First-principles data

Formula  Symmetry  Case  Method  Ta-site substitutional solution enthalpy of Nb [eV]  Heat of solution of niobium on the tantalum sublattice at the solubility limit [eV]  Relaxation volume of Nb on the Ta site [Å^3]
Ta₃AlC  Cmcm  dilute Nb impurity  PBEsol  -0.21  0.40  0.0
bcc tantalum  -  dilute Nb impurity  r2SCAN  -0.01  0.01  0.0